CH₂NH* → CH₂N* + H* on the Mo/N-terminated β-Mo₂N(001) surface / rev-vdW-DF2 (remark: this method missed its lab check) / forward barrier Ea,fwd, referenced to the adsorbed reactant: 1.23 eV / Ea,app (from the gas-phase reactant): -1.30 eV
*IrO(CH₂CHCH₂) → *Ir(CH₂CHCH₂) + *O over Ir(111) / r2SCAN+rVV10//rev-vdW-DF2 (remark: the same calculation in rev-vdW-DF2 missed its lab check) / forward barrier Ea,fwd, referenced to the adsorbed reactant: 0.40 eV
BBB(ads) → B2(ads) + B(ads) on Si-terminated RhSi(011) (MnP type, axes b < a < c) / r2SCAN+rVV10//rev-vdW-DF2 (remark: the same calculation in rev-vdW-DF2 missed its lab check) / forward barrier Ea,fwd, referenced to the adsorbed reactant: 0.98 eV
Cl atom transfer from adsorbed SiClI to the Si-terminated (112) surface of tetragonal MoSi₂, leaving SiI* / RPBE//rev-vdW-DF2 / forward barrier Ea,fwd, referenced to the adsorbed reactant: 0.29 eV
SiH₃F* dissociation to SiH₃* + F* on Ni-terminated δ-Ni₂Si(100) (cell axes ordered b < a < c) / r2SCAN+rVV10//rev-vdW-DF2 (remark: the same calculation in rev-vdW-DF2 missed its lab check; it probably has a faster way to split; only an estimate, as no saddle converged) / forward barrier Ea,fwd, referenced to the adsorbed reactant: 0.88 eV / Ea,app (from the gas-phase reactant): -1.25 eV
*CH₃C(C)C(CH₂)O → *CH₃C(C)C(CH)O + *H over Ru(0001) / RPBE//rev-vdW-DF2 / forward barrier Ea,fwd, referenced to the adsorbed reactant: 0.77 eV
*MoO₂(C₂H₅)I → *MoO₂(C₂H₄)I + *H over Mo(110) / rev-vdW-DF2 (remark: this method missed its lab check) / forward barrier Ea,fwd, referenced to the adsorbed reactant: 0.57 eV
the reaction Ti(CH3)* → Ti(CH2)* + H* on Si-terminated C49-TiSi2(021) (axes a < c < b) / rev-vdW-DF2 (remark: this method missed its lab check; the barrier may be too low, as DFT didn't follow the whole path) / forward barrier Ea,fwd, referenced to the adsorbed reactant: 0.87 eV
the reaction RhCp(CO)2* → RhCp(CO)* + CO* on Rh(111) / rev-vdW-DF2 (remark: this method missed its lab check; it probably has a faster way to split) / forward barrier Ea,fwd, referenced to the adsorbed reactant: 0.05 eV / Ea,app (from the gas-phase reactant): -3.12 eV
SiBr₃N(CH₃)₂* → SiBr₂N(CH₃)₂* + Br* on the Si-terminated TaSi₂(101̄2) surface / optB88-vdW//rev-vdW-DF2 (remark: the same calculation in rev-vdW-DF2 missed its lab check) / forward barrier Ea,fwd, referenced to the adsorbed reactant: 0.45 eV / Ea,app (from the gas-phase reactant): -0.47 eV
surface reaction AlH(CH₃)₂* → Al(CH₃)₂* + H* on the Al-terminated γ-TiAl(110) surface / optB88-vdW//rev-vdW-DF2 (remark: the same calculation in rev-vdW-DF2 missed its lab check; further bonds break past the saddle) / forward barrier Ea,fwd, referenced to the adsorbed reactant: 0.04 eV / Ea,app (from the gas-phase reactant): -1.45 eV
the reaction CH3CH2CH2C* → CH3CH2CHC* + H* on Si-terminated Mo3Si(110) / optB88-vdW//rev-vdW-DF2 (remark: the same calculation in rev-vdW-DF2 missed its lab check) / forward barrier Ea,fwd, referenced to the adsorbed reactant: 0.52 eV
CH₃CH(CH₂)CH₃ transfer from adsorbed Al(CH₃CH(CH₂)CH₃)F to the Al/Co-terminated CoAl(110) surface leaving adsorbed AlF / optB88-vdW//rev-vdW-DF2 (remark: the same calculation in rev-vdW-DF2 missed its lab check) / forward barrier Ea,fwd, referenced to the adsorbed reactant: 0.38 eV
the reaction Ti(CH3CH(CH3)O)2(NH)* → Ti(CH3CH(CH3)O)(NH)* + CH3CH(CH3)O* on N/Ti-terminated TiN(100) / r2SCAN+rVV10//rev-vdW-DF2 (remark: the same calculation in rev-vdW-DF2 missed its lab check) / forward barrier Ea,fwd, referenced to the adsorbed reactant: 1.66 eV
the reaction CH3C(CH2)(CH3)N* → CH3C(CH3)N* + CH2* on Al-terminated Al3Ta(110) / rev-vdW-DF2 (remark: this method missed its lab check) / forward barrier Ea,fwd, referenced to the adsorbed reactant: 0.94 eV
reaction Ru(CH3NC(CH3)NCH2)(Me-amd)(CO)2* → Ru(Me-amd)(CO)2* + CH3NC(CH3)NCH2* on Al-terminated RuAl(100), Me-amd: N,N'-dimethylacetamidinate / rev-vdW-DF2 (remark: this method missed its lab check) / forward barrier Ea,fwd, referenced to the adsorbed reactant: 0.13 eV
the reaction Pt(CH3)2* → Pt(CH2)(CH3)* + H* on Si-terminated PtSi(011) (axes b < a < c) / rev-vdW-DF2 (remark: this method missed its lab check; a pose with a barely broken bond is lower) / forward barrier Ea,fwd, referenced to the adsorbed reactant: 1.53 eV
elementary step *HBr → *Br + *H on the Si-terminated tetragonal WSi₂(112) surface / rev-vdW-DF2 (remark: this method missed its lab check) / forward barrier Ea,fwd, referenced to the adsorbed reactant: 0.00 eV / Ea,app (from the gas-phase reactant): -0.30 eV
CH₃CO* → CH₃C* + O* on Co/Si-terminated CoSi₂(110) / optB88-vdW//rev-vdW-DF2 (remark: the same calculation in rev-vdW-DF2 missed its lab check) / forward barrier Ea,fwd, referenced to the adsorbed reactant: 0.57 eV
*CHCO → *CHC + *O over Co(0001) / r2SCAN+rVV10//rev-vdW-DF2 (remark: the same calculation in rev-vdW-DF2 missed its lab check) / forward barrier Ea,fwd, referenced to the adsorbed reactant: 1.56 eV
AlBrI₂* → AlBrI* + I* on the Al-terminated Al₃Ti(110) surface / RPBE//rev-vdW-DF2 / forward barrier Ea,fwd, referenced to the adsorbed reactant: 0.02 eV / Ea,app (from the gas-phase reactant): -1.31 eV
the reaction CHNH* → HCN* + H* on Al/Ni-terminated NiAl(110) / r2SCAN+rVV10//rev-vdW-DF2 (remark: the same calculation in rev-vdW-DF2 missed its lab check) / forward barrier Ea,fwd, referenced to the adsorbed reactant: 1.50 eV
*CCHCHCHCHO → *CCHCHCHCO + *H over Ni(111) / optB88-vdW//rev-vdW-DF2 (remark: the same calculation in rev-vdW-DF2 missed its lab check) / forward barrier Ea,fwd, referenced to the adsorbed reactant: 0.71 eV
CH₃Cl(ads) → CH₃(ads) + Cl(ads) on Al-terminated θ-phase CuAl₂(001) / r2SCAN+rVV10//rev-vdW-DF2 (remark: the same calculation in rev-vdW-DF2 missed its lab check) / forward barrier Ea,fwd, referenced to the adsorbed reactant: 0.40 eV / Ea,app (from the gas-phase reactant): 0.06 eV